Computed values

Formula; Space group; Case; Method; Remark; Result
Si substituting for Mo at the coincidence interface of tetragonal MoSi2(110) with Ti(0001); -; a single antisite atom per 0.71 nm², 4:9 in-plane cell ratio, misoriented by 0.1°, Ti strained 2.8%/2.5%; GGA-PBEsol; "not checked against measurements; an idealized interface, with no sites tried inside the Ti"; solute segregation energy to the energetically preferred site from a substitutional site in bulk MoSi2 (negative if bound) -4.52 eV
180° domain wall on the (110) plane of Pca2_1 ZrO2; -; with the tetragonal pattern kept and the polar layers shifted by half a cell; r2SCAN meta-GGA; not checked against measurements; "γ_DW 306 mJ/m²; coherent domain-wall motion barrier per step, with O kept in its cation tetrahedron 13.0 mJ/m²; polarization change across the domain wall, O staying in its cation tetrahedron 103.1 μC/cm2"
amorphous HfO2 with a surface OH density of 6.7 nm⁻²; -; "surface O atom (bonded to 3 Hf; 3.9 Å below the adsorbate-free surface's top heavy atom) beside intact adsorbed Sn(NMe2)4, areal coverage of 0.84 per square nanometer"; HSE06 ΔSCF on r2SCAN+rVV10 geometries; "its lab check passed, but had no case like this; one small patch, and a learned potential made the glass; at best metastable, as a reacted form is lower; a bond of the surface opens"; "O 1s XPS binding energy referred to the vacuum level of the surface before adsorption and calibrated to a single measured peak 534.29 eV; O 1s binding energy shift relative to the substrate peak -0.06 eV"
loss of one H atom from adsorbed AlH3Cl to the W(110) surface, leaving AlH2Cl* and H*; -; -; harmonic transition-state theory on RPBE//rev-vdW-DF2; -; "log10 k_f(200 °C) in s⁻¹ 12.8; log10 k_f(300 °C) in s⁻¹ 12.9; log10 k_f(400 °C) in s⁻¹ 12.9; log10(k_rev/s⁻¹) at 300 °C, per site at unit coverages 10.4"
an isolated pair of neutral C and Sb atoms; -; lowest electronic state found, relative to the separate atoms; scalar-relativistic MP2; not checked against measurements; "interatomic potential at 1.1 Å 33.96 eV; interatomic potential at 1.2 Å 19.99 eV; interatomic potential at 1.3 Å 10.66 eV; interatomic potential at 1.4 Å 4.684 eV; interatomic potential at 1.5 Å 1.121 eV; interatomic potential at 1.6 Å -0.860 eV"
conversion of adsorbed CH3C and adsorbed oxygen into adsorbed CH2C and adsorbed OH on Rh(211); -; -; r2SCAN+rVV10//rev-vdW-DF2; "not checked against measurements; the slab's lower magnetic state isn't used"; Δ_rE for separately adsorbed species -0.32 eV
hexagonal BN; -; Zn interstitial defect, dopant-favourable growth limit, μ_Zn − μ_Zn(elemental) = 0 eV; r2SCAN+rVV10 with HSE06 band edges; "a lower state may be missing; an unsure finite-size correction; not checked against measurements"; formation energy in the +2 charge state with the Fermi level at the valence band maximum -0.25 eV
amorphous Ga-Zn mixed oxide with a molar Ga-to-Zn ratio of 1:5; -; 60 Zn atoms, pristine, quenched model 1; r2SCAN meta-GGA; "not checked against measurements; a learned potential made the glass"; "initial-state contribution to the zinc 1s binding-energy shift, averaged over the 3 atoms bonded to 3 O and referenced to the average of all zinc atoms 0.65 eV; initial-state contribution to the zinc 1s binding-energy shift, averaged over the 54 atoms bonded to 4 O and referenced to the average of all zinc atoms -0.04 eV; initial-state contribution to the zinc 1s binding-energy shift, averaged over the 3 atoms bonded to 5 O and referenced to the average of all zinc atoms 0.01 eV"
wurtzite GaN with Zn on 4.17% of the cation sites and Sn on 4.17% of the cation sites; -; stress-free, one quasi-random Ga44Zn2Sn2N48 cell; HSE06 hybrid DFT; not checked against measurements; "lattice parameter a 3.201 Å; c-axis lattice parameter 5.201 Å"
MgO; Fm-3m; Ca on Mg's site, neutral; GGA-PBEsol; -; diagonal element of the isotropic on-site force-constant matrix of Ca 17.2 eV/Å²
O-vacancy defect in a-In-Ga-Zn-O of metal composition In:Ga:Zn = 1:1:2 (atomic); -; realization no. 1 of the 162-atom cell, electron chemical potential at the CBM, atomic reference ½O2; r2SCAN meta-GGA; "a learned potential made the glass; not checked against measurements; corrected for the glass's own relaxation"; formation energy of the most favorable site in the +2 charge state 2.02 eV
the aqueous equilibrium [Al(C2O4)2(H2O)2]⁻ + C2O4²⁻ ⇌ [Al(C2O4)3]³⁻ + 2 H2O; -; ligand, in any protonation state: oxalate; ωB97M-V/SMD//B3LYP-D4 with 12 explicit outer waters; "this method missed its lab check; the method's mean absolute error on like measurements is 1.8 log units"; "binding constant expressed as log10 K at 25 °C 3.5; standard Gibbs free energy change for the reaction at 25 °C -20.2 kJ/mol"
gaseous BMe2(OAc); -; name: (acetato)dimethylborane; r2SCAN-D4//ωB97X-D3(BJ); "not checked against measurements; the ion is at best metastable"; vertical detachment energy of the anion 0.99 eV
substitutional N at the O site in a-InGaZnO with In:Ga:Zn = 2:1:1; -; site: O, original bonds: O–Ga 1.83 Å, O–Ga 1.84 Å, O–Zn 2.03 Å; HSE06 hybrid DFT; "a learned potential made the glass; not checked against measurements, and a related check on crystals missed; one site in one model"; "O-vacancy filling reaction energy vs. ½N2 (q_empty = 0, q_filled = -1, E_F at CBM, favorable below zero) 0.28 eV; O-vacancy filling reaction energy vs. ½N2 (q_empty = +2, q_filled = -1, E_F at CBM, favorable below zero) 1.06 eV"
clean Cu(111) vs. SiOCH modelled as methylated a-SiO2 with 2.8 Si-CH3/nm² and 1.4 OH/nm²; -; "initial uptake of bis(ethylcyclopentadienyl)ruthenium after the inhibitor hexamethyldisilazane (100 Pa; a full layer wherever it stays), partial pressure of the precursor: 10 Pa"; transition-state theory on optB88-vdW//r2SCAN+rVV10 (no better than guessing on published processes); "r2SCAN+rVV10 missed its lab check on sticking probabilities; first steps on ideal surfaces, not a film's selectivity; one patch of a glass that a learned potential made; the limits are for a further step that takes 1 s or no time; the slab may have a lower form; this approach missed its lab check on selectivity; uptake on Cu(111) may be too high"; "minimum log10 ratio of the uptake rate on Cu(111) to that on SiOCH at 150 °C 20.2; minimum log10 ratio of the uptake rate on Cu(111) to that on SiOCH at 250 °C 15.5; minimum log10 ratio of the uptake rate on Cu(111) to that on SiOCH at 350 °C 12.3; upper limit of log10 of the uptake rate on Cu(111) over that on SiOCH at 150 °C 25.2; upper limit of log10 of the uptake rate on Cu(111) over that on SiOCH at 250 °C 18.9; upper limit of log10 of the uptake rate on Cu(111) over that on SiOCH at 350 °C 15.1"
(100) slab in vacuum with 4 cation layers cleaved from bulk α-PbO2-type TiO2 (space group Pbcn); -; clean slab, indexed to a 4.5 × 5.5 × 4.9 Å bulk cell; r2SCAN+rVV10; not checked against measurements; "E_surf (mean of both faces) 1.71 J/m²; unsigned vacuum potential jump ΔV_vac between opposite faces 0.00 eV"
gas-phase dissociative ionization e⁻ + AlHMe2 → AlHMe + CH3⁺ + 2 e⁻; -; -; CCSD(T)//ωB97X-D3(BJ); not checked against measurements; 0 K thermochemical limit for the reaction 13.33 eV
N on O's site in amorphous In-Ga-Zn oxide (In:Ga:Zn = 3:1:2); -; -; HSE06 (relaxed in HSE06); "a learned potential made the glass; not checked against measurements, and a related check on crystals missed"; "standard deviation of the ε(+1/-1) transition level across defect sites 0.23 eV; standard deviation of the ε(+1/0) transition level across defect sites 0.49 eV; standard deviation of the ε(0/-1) transition level across defect sites 0.52 eV; std. dev. among sites of the +1/-1 transition energy level w.r.t. the VBM 0.26 eV; std. dev. among sites of the +1/0 transition energy level w.r.t. the VBM 0.48 eV; std. dev. among sites of the 0/-1 transition energy level w.r.t. the VBM 0.56 eV"
bixbyite In2O3; -; H substitutional on O, 1×10²⁰ cm⁻³ of defects in the +1 charge state, neglecting phonon-carrier scattering; r2SCAN + T-matrix and Boltzmann transport; "this method missed its lab check on dopants that give free carriers; the defect's scattering is probably a little low; rough, as an atom is too loosely held to be harmonic"; "mean phonon relaxation rate due to defect scattering at 0.5 THz 0.11 ns⁻¹; mean phonon relaxation rate due to defect scattering at 1 THz 2.3 ns⁻¹; mean phonon relaxation rate due to defect scattering at 1.5 THz 22 ns⁻¹; mean phonon relaxation rate due to defect scattering at 2 THz 89 ns⁻¹; mean phonon relaxation rate due to defect scattering at 3 THz 52 ns⁻¹; mean phonon relaxation rate due to defect scattering at 4 THz 49 ns⁻¹"
the gas-phase ligand exchange Cu(iPr-amd) + BH3 → CuH + BH2N(C(CH3)(NCH(CH3)2))(CH(CH3)2); -; iPr-amd: N,N'-diisopropylacetamidinate; ωB97M-V//ωB97X-D3(BJ); not checked against measurements; enthalpy of the singlet transition state for step 2 of 2 relative to the separated reactants at 298 K -216.0 kJ/mol
rutile modification of TiO2; -; (001) film clamped to the lattice of WO2, space group I-4, the ideal rutile cell's axes a ≤ b, single domain at 0 K and fixed strain; GGA-PBEsol; "the same calculation in r2SCAN+rVV10 missed its lab check; undoped rutile TiO2 comes out much too soft"; "directionally averaged static relative permittivity ε_r 47.0; out-of-plane static κ 72.7; a-axis static dielectric constant 34.1; static dielectric constant along b 34.1; ε_c(0) 72.7"
gaseous TiOCl2⁻; -; doublet, anion of: dichlorooxotitanium; ωB97X-D3(BJ); -; "harmonic vibrational frequency of mode 1 of 6 (ascending order) 99 cm⁻¹; harmonic vibrational frequency of mode 2 of 6 (ascending order) 116 cm⁻¹; harmonic vibrational frequency of mode 3 of 6 (ascending order) 190 cm⁻¹; harmonic vibrational frequency of mode 4 of 6 (ascending order) 307 cm⁻¹; harmonic vibrational frequency of mode 5 of 6 (ascending order) 412 cm⁻¹; harmonic vibrational frequency of mode 6 of 6 (ascending order) 1014 cm⁻¹"
C54 TiSi2; Fddd; Sb on Si's site; GGA-PBEsol; not checked against measurements; "ΔE_f at a hydrostatic volume change ΔV/V_0 = -1.5% 135 meV; ΔE_f at a hydrostatic volume change ΔV/V_0 = +1.5% -131 meV; change in defect formation energy at -2% biaxial strain in the (001) plane 320 meV; change in defect formation energy at +2% biaxial strain in the (001) plane -297 meV; formation energy relative to the unstrained crystal at -1% strain under [100] uniaxial stress 73 meV; formation energy relative to the unstrained crystal at +1% strain under [100] uniaxial stress -71 meV"
SiClI on Si-terminated NbSi2(10-12); -; -; RPBE//rev-vdW-DF2; "the same calculation in rev-vdW-DF2 missed its lab check; some starts fell apart, so it may be short-lived"; formation energy relative to HCl(g), SiH4(g), HI(g) and H2(g) -1.43 eV